DFT results

At the HSE06//r²SCAN+rVV10 level, the removal of one surface atom as SiH3(g) on H-terminated 4H-SiC(0001) (one H per top Si atom) after adsorption of 12.2 H per nm² (0.98 nm^2 surface supercell) (remark: not checked against measurements; a rebuilt layer, which a real surface needn't reach; an upper bound; on the hexagonally stacked one of this polytype's two terraces) shows a removal energy (at the easiest site found, with any ligands taken from the surface) of 3.07 eV.